Calculated properties

Calculations on a neutral Zn-on-Cu antisite in BaCuZnAl (R3m) (32-atom cell) with DFT (r2SCAN) yield a mean outward displacement of first-shell atoms from the defect site of 0.027 Å and a max. displacement of host atoms of 0.040 Å.
Calculations on the (0001) Rh$_2$Sc$_3$ surface (P-3m1) (16.6 Å film) with DFT (LDA) yield a workfunction of 3.03 eV.
Calculations on the (110) pyrite-type magnesium ditelluride surface (Pa-3) (9.9 Å film) with DFT (r2SCAN) yield an electron affinity (EA) of 3.88 eV.
Calculations on Cu$_9$Ag (C2/m) with r²SCAN+D4 yield a DOS within ~0.2 eV of E$_F$ of 0.287 states/eV per atom.